Calculated properties

With hybrid DFT (HSE06), we obtain for a substitutional S impurity at the O site (SO) in quartz-type GeO$_{2}$ (charge +1, spin 1/2, about C1 symmetry, nucleus: Ge with 3 O at 1.72 Å and 1 S at 2.26 Å, 2.26 Å from the atom with the most spin, mean of 2 alike) (remark: a lower, rearranged state exists) a quadrupole coupling eQVzz/h of ⁷³Ge of -50.0 MHz, a field-gradient asymmetry η of 0.23, a net spin on the atom (in its Voronoi cell) of -0.003 electrons, a net s spin on the atom (in its PAW sphere) of -0.003 electrons and a net p spin on the atom (in its PAW sphere) of -0.009 electrons.